DFT results

formula  space group  system  method  result
Ca10AlTi8TaSi10O50  P-1  -  r²SCAN  modulus of rigidity (G) 74 GPa; Young's modulus E 188 GPa
Sc16Mo7TeO48  Fmmm  -  r2SCANh  theoretical band gap E_g 2.99 eV
Rb2VO3  Cmce  -  r2SCAN+U  theoretical direct band gap 1.25 eV
Lu4Hf3O12  P-1  -  HSE06  theoretical direct band gap 6.17 eV
HgZnO2  R-3m  (01-12) surface plane  r²SCAN  E_vac − E_VBM 5.34 eV
Tb4HgS2  R-3m  -  r²SCAN  modulus of rigidity (G) 31 GPa; Young's modulus E 82 GPa
Ca2CoOsSi2  P-4m2  -  r²SCAN  total magnetic moment per atom 0.00 μB per atom
Ba2InGaO5  Imma  -  HSE06  theoretical band gap E_g 2.94 eV